otherwise H-covered 4H-SiC(0001) with bilayer steps, reaction SiCl3CH3(g) → SiCl2CH3* + Cl* (dissociative adsorption; SiCl2CH3 goes to the C atom and Cl to the Si atom) at an atom of a step's edge and the lower terrace's nearest (bare C and bare Si), 2.62 nm² cell by transition-state theory on rev-vdW-DF2//r²SCAN+rVV10 (remark: r2SCAN+rVV10 missed its lab check on barriers) -> log₁₀ of the rate of crossing the barrier from the gas, per free site, in s⁻¹, at p = 1 Torr and T = 1100 °C 1.9, log₁₀ of the rate of crossing the barrier from the gas, per free site, in s⁻¹, at p = 1 Torr and T = 1350 °C 1.8, log₁₀ of the rate of crossing the barrier from the gas, per free site, in s⁻¹, at p = 1 Torr and T = 1600 °C 1.7, log10 of the surface reaction rate constant in s⁻¹, starting from the adsorbed state, at 1100 °C 11.5, log10 of the surface reaction rate constant in s⁻¹, starting from the adsorbed state, at 1350 °C 11.6, log10 of the surface reaction rate constant in s⁻¹, starting from the adsorbed state, at 1600 °C 11.6
wurtzite ZnO, Na atom occupying a Zn lattice site, defect charge -1, conc. 1E20 cm-3, w/o free-carrier scattering, directional avg. by r²SCAN + T-matrix and Boltzmann transport (remark: this method missed its lab check on dopants that give free carriers; the defect's scattering is probably a little low) -> κL (300 K, boundary MFP 20 nm) 10.0 W m⁻¹ K⁻¹, κL (300 K, boundary MFP 100 nm) 19.0 W m⁻¹ K⁻¹, κL (300 K, boundary MFP 1000 nm) 30.0 W m⁻¹ K⁻¹
orthorhombic Ta3N5, Ru atom occupying a Ta lattice site, 8f site, 6-fold N coordination, ⟨d⟩ = 2.09 Å by HSE06 hybrid DFT (remark: a further charge may be stable) -> highest stable charge state 3 e, lowest stable charge state -2 e
InGaZnO4 quenched into the amorphous state at 3 K ps⁻¹, In atom (bonded to 6 O; 3.67 Å from the defect) at an O vacancy (charge +2; the missing O was bonded to 1 In and 2 Ga; nearest metals Ga at 2.2 Å, In at 2.5 Å, Ga at 2.7 Å, Ga at 3.2 Å and In at 3.7 Å) by HSE06 on r²SCAN geometries (remark: such values missed their lab check, which had only other elements; a learned potential made the glass; includes a lasting rearrangement of the glass) -> ¹¹⁵In quadrupolar coupling constant C_Q -199 MHz
rock-salt MgO, Ga atom occupying a Mg lattice site, q = +1, n_def = 1 × 10²⁰ cm⁻³, no scattering by free carriers by PBEsol (partly with r²SCAN force constants) + T-matrix and Boltzmann transport (remark: the same calculation in r2SCAN missed its lab check on dopants that give free carriers; the defect's scattering is probably a little low) -> average rate of phonon scattering by defects at 2 THz 0.41 ns⁻¹, average rate of phonon scattering by defects at 3 THz 2.8 ns⁻¹, average rate of phonon scattering by defects at 4 THz 17 ns⁻¹, average rate of phonon scattering by defects at 6 THz 160 ns⁻¹, average rate of phonon scattering by defects at 8 THz 56 ns⁻¹, average rate of phonon scattering by defects at 12 THz 76 ns⁻¹
the gas-phase dissociative electron attachment e⁻ + GeCl3(OEt) → GeCl3⁻ + OEt by ωB97M-V//ωB97X-D3(BJ) (remark: not checked against measurements; a structure keeps a stray imaginary mode) -> 0 K thermochemical threshold energy -0.30 eV
H2PO4⁻-promoted Si–O bond hydrolysis of the SiO2 cluster model Si(OSiH3)F2-OSiH3 in water, 3 additional explicit water molecules, 1 M etchant, associative mechanism by r²SCAN-D4/SMD//B3LYP-D4 (remark: this method missed its lab check; in ωB97M-V/SMD it lies below a neighboring minimum, so is no barrier from that side) -> G(TS2) − G(separated reactants) for H transfer at 25 °C 9.2 kJ/mol, ΔG‡ for H transfer via TS3 measured from the separated reactants at 25 °C 21.9 kJ/mol
Y–Ce co-doped polar o-phase ZrO2 (Pca2_1) with Y on 6.25% and Ce on 3.12% of cation sites, compensated by vacancies on 1.56% of O sites, σ = 0, Zr29Y2CeO63 SQS (one configuration), homogeneous P reversal through P4_2/nmc by r²SCAN+rVV10 -> average anion displacement during polarization switching, measured against the cations 0.503 Å, path-averaged effective charge of an anion -1.97 e
lithium- and hafnium-codoped wurtzite GaN, with 12.5% and 25% of cation sites occupied, respectively, fully relaxed Ga30Hf12Li6N48 supercell, one special quasi-random structure by HSE06 hybrid DFT (remark: not checked against measurements) -> open-circuit LA velocity along c, vL^D 5.41 km s⁻¹
gas-phase dissociation Hf(NEtMe)3⁻ → Hf(NEtMe)2⁻ + NEtMe by ωB97M-V//ωB97X-D3(BJ) (remark: not checked against measurements; more diffuse functions might bind the anion more) -> dissociation energy at 0 K 3.82 eV
one Bi atom on a free-standing 1H-TaS2 sheet with an isolated Ta vacancy by rev-vdW-DF2 (remark: the same calculation in r2SCAN+rVV10 missed its lab check) -> E_bind at the most favourable binding site, free-atom reference, positive when bound 4.13 eV, transition-state energy relative to the isolated atom, for passage through the sheet -3.06 eV, energy change on moving one Bi atom from the bulk to its most stable site -1.35 eV, energy change on moving one Bi atom from the bulk to the transition state for crossing the sheet -0.28 eV, energy of the most strongly bound site measured from the adatom state on the pristine sheet -1.76 eV, ΔETS for passing through the sheet (ref. adatom on pristine sheet) -0.69 eV
oxidative attack of H2O2 on the In–P bond of the In(OH)2(H2O)–PH2 cluster model of InP in water, stepwise oxidation mechanism, 3 additional explicit waters, etchant concentration 1 mol/L by ωB97M-V/SMD//B3LYP-D4 (remark: this method missed its lab check; includes the metal's uptake of water; the metal may hold too few waters) -> Gibbs energy change ΔG for forming the prereaction complex from the separated reactants at 25 °C -15.0 kJ/mol, Gibbs energy of the first intermediate relative to the separated reactants (with the bond whole and no new group other than water on the metal after the oxidant has split, 25 °C) -289.5 kJ/mol, Gibbs energy of the second intermediate relative to the separated reactants (with the bond whole and no new group other than water on the metal after the oxidant has split, 25 °C) -322.7 kJ/mol, G_rel of the 3rd TS (In-O bond-forming step, T = 25 °C, zero at separated reactants) -304.4 kJ/mol, Gibbs energy of the third intermediate relative to the separated reactants (with the bond whole and a new group other than water on the metal after the oxidant has split, 25 °C) -323.3 kJ/mol, Gibbs energy of the In–O bond-forming transition state TS4 referenced to infinitely separated reactants at 25 °C -303.2 kJ/mol
HfCl4 adsorbed on Cu(100), with half a layer of Cl in fourfold hollows (c(2×2)), not dissociated, surface concentration 0.99E14 cm-2 by rev-vdW-DF2 (remark: not checked against measurements) -> adsorption energy, defined as E(adsorbate/surface) − E(surface) − E(free adsorbate) -0.38 eV
pseudomorphic Au on Pt(110), 1 monolayer by r²SCAN+rVV10 (remark: the slab's magnetism may be an artefact) -> surface work function 5.23 eV, shortest distance between the first layer and substrate Pt atoms 2.79 Å, Bader charge per atom in the first layer -0.01 e, abs(ms) per atom in the topmost layer, Hirshfeld partitioning 0.00 μ_B, top-layer d-band centroid relative to the Fermi energy -3.34 eV
HCl adsorbed on Ir(111) precovered with 7.8 Cl per nm², 1.03 nm² cell by rev-vdW-DF2 (remark: this method missed its lab check on clean surfaces; the search may have missed a lower arrangement of the layer; it binds differently on the clean surface) -> change in adsorbate binding energy from the clean surface (positive = weakened, negative = strengthened) 0.05 eV
transition state of the gas-phase reaction Si(CH3)2(N(CH3)2)2 + SiF(OSiH3)3 → SiF(CH3)2(N(CH3)2) + Si(OSiH3)3(N(CH3)2), singlet path; second reactant: a molecular model of a fluoride; surface modeled: silica by ωB97X-D3(BJ) -> magnitude of the imaginary vibrational frequency 119 cm-1, total Hirshfeld charge of the reactant 1 fragment 0.14 e